optB88-vdW//rev-vdW-DF2 gives CO₂(a) → CO(a) + O(a) on the Pt(111) facet (remark: the same calculation in rev-vdW-DF2 missed its lab check) a barrier height from the adsorbed reactant to the transition state of 1.19 eV and an energy of the activated complex relative to the reactant in the gas phase of 0.97 eV.